Calculated properties

| compound | case | method | remark | mean length of the Te atom's bonds to the host (in the top atomic layer) [Å] | mean length of the Te atom's bonds to the host (in the third atomic layer) [Å] | mean length of the Te atom's bonds to the host (in the fourth atomic layer) [Å] | mean length of the Te atom's bonds to the host (in the sixth atomic layer) [Å] | mean length of the Te atom's bonds to the host (in the top atomic layer, without that site's Cl) [Å] |
|---|---|---|---|---|---|---|---|---|
| Cl-covered Ge(110) | neutral Te atom on Ge's site, 1.36 nm² cell | r²SCAN+rVV10 | includes the strain of a crowded layer | 2.73 | 2.70 | 2.75 | 2.75 | 2.66 |